DFT results

Q: What does PBEsol give for rutile vanadium dioxide (P42/mnm)?
A: The C13 is 164.5 GPa, the C33 is 435.2 GPa, the C44 is 135.3 GPa and the VRH Poisson's ratio is 0.293.